* vacant O site near the junction of GeO₂ with the (111) surface of Ge, 1.4 Å into the amorphous GeO2 from interface 1, at a site bonded to 2 Ge: HSE06 (remark: one site in one model; one charge is only metastable; not converged with the cell's size; this method missed its lab check; includes rebonding) vertical transition level relative to the Ge valence band maximum, q = +1 → 0 0.80 eV, Franck-Condon shift in the final state of the +1 → 0 charge transition 2.32 eV, ΔQ between the relaxed geometries of charge states +1 and 0 16.2 amu^½ Å